{"compound": "cubic P", "space_group": "Pa3̄", "system": "pressure: 1.5 GPa", "method": "rev-vdW-DF2", "remark": "doubtful", "DOS near E_F (about ±0.4 eV) [states/eV per atom]": 0.395}
{"compound": "triclinic BeZnSi₂As₄", "space_group": "P1", "method": "MACE-MPA-0 (machine-learned potential)", "mean atomic volume [Å³/atom]": 20.9}